According to PBE+D3(BJ), monoclinic indium(II) selenide (+2.25% biaxial strain parallel to (010), zero out-of-plane strain) has an average nearest-neighbor distance of 2.722 Å, a smallest first-neighbour distance of indium of 2.722 Å and a longest In bond length in the first coordination shell of 2.860 Å.
At the LDA level, monoclinic As2Se3 (diarsenic triselenide) [#12] (-2% [001] uniaxial strain) shows an electron effective mass m* of 0.20 m0. When unstrained As2Se3 (phase not stated) is measured, the electron mass is 0.36 m_e.
According to RPBE, trigonal ordered In0.5Al0.5P0.5As0.5 [#156] ((0001) in-plane biaxial strain of +1%) has a V/N of 25.9 Å3/atom.
At the SevenNet-0 (machine-learned potential) level, rhombohedral AlInNSb [#160] shows a lowest q = 0 optical phonon frequency ν_opt (minus sign if imaginary) of 29.95 1/cm.
At the PBE+D3(BJ) level, hexagonal WS2 (tungsten(IV) sulfide) [#194] shows a lowest q = 0 optical phonon frequency ν_opt (minus sign if imaginary) of 29.63 1/cm.
At the SevenNet-0 (machine-learned potential) level, rhombohedral Co2RuSi4Ti [#166] shows a V/N of 12.5 Å3/atom.
According to PET-MAD-S 1.6 (machine-learned potential), SiGe2 [P-6m2] has an enthalpy of formation of 0.02 eV per atom.
According to SCAN, InScN2 [P-4m2] has a V/N of 15.0 Å3/atom.
According to MS2, HfV [P-6m2] has a V/N of 18.2 Å3/atom.
According to GGA-PBE, tetragonal Al2CoPt [#123] (using the CoNiAl2 cell parameters) has an average nearest-neighbor distance of 2.492 Å and an average Pt-site bond length (8 nearest neighbors) of 2.492 Å.
At the MACE-MPA-0 (machine-learned potential) level, VTaC2 [R-3m] shows an enthalpy of formation of -0.53 eV per atom.
At the LDA level, Sr2BiTaO6 [I4/m] shows a hole effective mass (harmonic mean over directions) of 0.445 m0.
According to r²SCAN, monoclinic Na6Sn2Zn [#12] ((010) in-plane biaxial strain of -2.4%) has a longest Zn bond length in the first coordination shell of 2.543 Å and a strain along the (010) plane normal of 0.920 %.
According to r²SCAN, tetragonal zirconium(IV) oxide has a lowest q = 0 optical phonon frequency ν_opt (minus sign if imaginary) of 102.8 1/cm, a direction-averaged optical dielectric constant of 5.075, a direction-averaged n(0) of 2.253 and an optical anisotropy Δn (ne − no) of -0.130. As measured, it has an electronic permittivity of 4.9 (tetragonal, orientation average). As measured, ZrO2 (baddeleyite, P21/c) has a size of the birefringence of 0.07 (single crystal, at 589 nm). As measured, ZrO2 (tetragonal, P42/nmc) has a refractive index of 2.05 (film, visible region, approximate).
According to HSE06@PBE, orthorhombic As3BGa2 [#44] ((010) in-plane biaxial strain of -3%) has a calculated E_gap of 0.79 eV.
According to GGA-PBE, tetragonal MnZn3 [#123] ((100) in-plane biaxial strain of +0.75%) has a unit-cell edge length c of 3.691 Å, a density ρ of 7.500 g/cm3, an average nearest-neighbor distance of 2.669 Å, a smallest first-neighbour distance of zinc of 2.669 Å, a longest Zn bond length in the first coordination shell of 2.744 Å and a strain along the (100) plane normal of -0.606 %.
At the GW (G0W0 from PBE) level, cubic CaIn3NaP4 [#215] shows a calculated smallest direct gap of 0.809 eV.
At the GGA-PBEsol level, monoclinic Ga2In4P3Sb3 [#8] ((001) in-plane biaxial strain of +0.8%) shows a V/N of 27.9 Å3/atom.
At the LDA level, wurtzite gallium monophosphide (remark: doubtful: it includes the strain energy of another functional's geometry) shows a relative energy vs. the sphalerite-type polymorph of 9.54 meV per atom.
At the GGA-PBE level, trigonal OSi6 [#163] shows an enthalpy of formation of 0.27 eV per atom.
At the Tersoff (force field) level, orthorhombic ordered Ge0.1Si0.9 [#44] shows a lowest q = 0 optical phonon frequency ν_opt (minus sign if imaginary) of 113.9 1/cm.
At the revPBE+D3(BJ) level, monoclinic CdO2Sn [#8] (Cm ordering, 100% unlike pairs) (remark: doubtful: it includes the strain energy of another functional's geometry) shows an enthalpy of formation of -1.14 eV per atom.
According to LDA, hcp aluminium has an average DOS within approximately ±0.2 eV of the Fermi level of 0.405 states/eV per atom, an average band velocity magnitude at EF of 15.11 10⁵ m/s, a Hill shear modulus of 21.76 GPa, a Young's modulus (Voigt–Reuss–Hill average) of 59.89 GPa, an elastic constant C11 of 122.7 GPa and an elastic constant C12 of 63.52 GPa. Experiment gives Al (Fm-3m) a Young's modulus of 69 GPa (wire). Experiment gives Al (fcc, Fm-3m) a shear modulus of 26.2 GPa.
According to GGA-PBE, orthorhombic CoCuNiRh [#25] (Pmm2 ordering, 50% unlike pairs) has an average DOS within approximately ±0.4 eV of the Fermi level of 1.288 states/eV per atom, an electron spin polarization in an energy window around EF of -52.02 % and a maximum local spin moment of 1.897 μB.
According to PET-MAD-S 1.6 (machine-learned potential), rhombohedral B5N3P2 [#160] (remark: without LO-TO splitting) has a highest-frequency Γ mode without LO–TO splitting of 1162 1/cm.
At the LDA level, monoclinic Ba4HfO8Sn [#12] shows an average Hf-site bond length (6 nearest neighbors) of 2.060 Å.
According to LDA, rhombohedral B2NP [#160] (remark: without LO-TO splitting) has a highest-frequency Γ mode without LO–TO splitting of 1011 1/cm.
According to r²SCAN, orthorhombic OSeTa [#65] has a V/N of 16.5 Å3/atom.
According to GGA-PBEsol, triclinic La3NbO14TaY3 [#1] ((001) in-plane biaxial strain of -0.8%) has a lattice parameter a of 6.448 Å, a cell length b of 6.468 Å, a unit-cell edge length c of 7.642 Å, a density ρ of 6.570 g/cm3, an average nearest-neighbor distance of 2.092 Å and a smallest first-neighbour distance of oxygen of 1.966 Å.
At the LDA level, Sn2GeSiO8 [I-4] (remark: doubtful) shows a hole effective mass (harmonic mean over directions) of 6.258 m0.
At the r²SCAN level, orthorhombic HfSiO4 (hafnium(IV) silicate) [#69] (under uniaxial strain of -2.4% in the [010] direction, other dimensions fixed) shows an electron effective mass m* of 0.74 m0.
According to PET-MAD-S 1.6 (machine-learned potential), tetragonal AlCdFS2 [#123] has a Hill shear modulus of 52.48 GPa, a Young's modulus (Voigt–Reuss–Hill average) of 134.5 GPa, an elastic constant C11 of 172.5 GPa, an elastic constant C12 of 99.28 GPa, an elastic constant C13 of 33.75 GPa and an elastic constant C33 of 246.4 GPa.